DFT results

LiVRhTl intermetallic [F-43m, no. 216] by PET-OMat-S+D3(BJ) (machine-learned potential) (remark: without LO-TO splitting) => highest zone-center phonon frequency 414 cm⁻¹
Au2AsPS8 [P-4, no. 81] by DFT-HSE06 (remark: doubtful: it includes the strain energy of another functional's geometry) => formation energy 0.1 eV per atom
Mg5SnSe4Te2 [Pmm2, no. 25] by PET-OMAD-S (machine-learned potential) => formation energy -0.8 eV per atom
scandium platinum aluminum germanide ScPtAlGe [Cmcm, no. 63] by DFT-PBEsol => density of states within about 0.2 eV of the Fermi level 0.353 states/eV per atom
CrIr3 intermetallic [Pm-3m, no. 221], under uniaxial strain of +1.5% in the [111] direction, other dimensions fixed by DFT-r2SCAN => net magnetic moment 0.3 μB per atom
HfMn3Zn8 intermetallic [P3m1, no. 156] by WC => net magnetic moment 0.8 μB per atom
lanthanum magnesium silicide La2Mg5Si3 [P4mm, no. 99] by r2SCAN+D4 => formation energy -0.4 eV per atom
NbRu4Ge3 [I4/mmm] by DFT-r2SCAN => formation energy -0.3 eV per atom
Pt3AgZn2 [P4/mmm] by WC => theoretical band gap 0.0 eV
niobium tungsten oxide Nb3WO6 [R3, no. 146] by DFT-r2SCAN => volume 11 Å³ per atom
scandium copper germanide Sc2Cu6Ge [C2/m, no. 12], -1.5% [100] uniaxial strain by DFT-r2SCAN => lattice constant a 8.407 Å, lattice constant b 5.275 Å, lattice constant c 5.863 Å, density 7.035 g/cm³, mean distance to the nearest neighbour 2.441 Å, shortest distance from Sc to its first shell of neighbours 2.719 Å
BaBi2O4 [R-3m] by r2SCAN+D3(BJ) => bulk modulus 58 GPa
strontium tin oxide Sr4Sn3O10 [I4/mmm, no. 139], +2.4% equibiaxial strain in (100) by rigid-ion Morse (force field) => energy relative to the unstrained cell 12.98 meV/atom, mean in-plane stress, positive in tension 5.829 GPa
TiMo6 [Fmmm] by DFT-HSE06 => theoretical band gap 0.0 eV
CrMnAl2 intermetallic [P4/mmm, no. 123] by HSEsol (remark: doubtful) => elastic constant C44 96.46 GPa, Poisson's ratio (Hill average) 0.246, longitudinal speed of sound in a polycrystal 5.533 km/s, transverse speed of sound in a polycrystal 3.211 km/s, elastic Debye temperature 431.7 K
Pb2CrWO6 [Fm-3m] by CHGNet 0.3.0 (machine-learned potential) => volume 13 Å³ per atom